HISS gives Sc on Ti's site in anatase TiO2 (I41/amd) (net spin 0 μB at charge +1 and 1 μB at charge 0) (remark: the same atoms are lower as another defect; the spin is unsure; may be a broken-symmetry spin state; such values missed their lab check) an emission FWHM at 0 K for electron capture in charge state +1 of 0.65 eV.